First-principles data

| compound | symmetry | case | functional | theoretical band gap [eV] | experiment |
|---|---|---|---|---|---|
| K2SeBr6 (potassium hexabromoselenate) | Fm-3m | +1% uniaxial strain along [110], other dimensions held | PBE0 | 3.1 | - |
| ordered WS0.5Se1.5 | C2/m | - | GFN1-xTB (tight binding) | 1.4 | - |
| LaBiAl2O6 | Fm-3m | - | PBE0@PBE | 4.5 | - |
| ordered Cd0.5Hg0.5Se | P-4m2 | - | HSEsol | 0.6 | - |
| GeSn2N4 | I-42d | at 4 GPa | revPBE | 0.7 | - |
| CuAl | Pm-3m | - | GGA-PBE | 0.0 | CuAl (C2/m): band gap = 0 eV (metallic, no gap) |
| ordered Hf0.25Zr0.75O2 | C2/m | at 16 GPa | GGA-PBE | 3.6 | - |
| 3C-SiC | F-43m | +1.5% biaxial strain in the (001) plane | PBE0 | 2.7 | unstrained SiC (3C, F-43m): band gap = 2.2 eV (298 K) |
| PbSe | - | sheet | GGA-PBEsol | 1.2 | - |
| ordered Hf0.5Ti0.5O2 | Pc | -1.6% biaxial strain in the (001) plane | HSE | 4.7 | Hf0.5Ti0.5O2 (orthorhombic, Pbcn): optical gap = 3.42 eV (film, annealed, indirect allowed transition, XPS Hf:Ti 0.38:0.62, optical absorption) |
| ordered Ge1.5Si1.5N4 | R3 | - | HSE | 4.7 | - |
| Rb3TaO8 | I-42m | - | GGA-PBEsol | 3.2 | - |
| rutile SnO2 | P42/mnm | - | HSE | 3.0 | band gap = 3.6 eV (n-type) |
| HfSnP2I2 | Pm | -3% biaxial strain in the (100) plane, other dimensions held | PBE+D3(BJ) | 0.0 | - |
| Li2MnF6 (lithium hexafluoromanganate(IV)) | P-31m | - | HSE03 | 4.5 | - |
| rock-salt sodium bromide | - | - | PBEsol0 | 6.0 | band gap = 7.7 eV (single crystal) |